According to r²SCAN, Ag2SnSe2 (R-3m) has a density of states at the Fermi energy of 0.093 per eV per atom.
At the r²SCAN level, Sr$_{5}$Ca$_{2}$Sn$_{3}$N$_{2}$ (strontium calcium tin nitride) (Cmmm) shows a density of states at the Fermi energy of 0.18 per eV per atom.
At the r²SCAN level, the Sc-Ti-Zn compound Sc$_{4}$TiZn$_{5}$ (P4/mmm) shows a density of states at the Fermi energy of 0.67 per eV per atom.
According to r2SCAN+rVV10, BaBSe$_{3}$ (C2/m) has a density of states at the Fermi energy of 0.096 per eV per atom.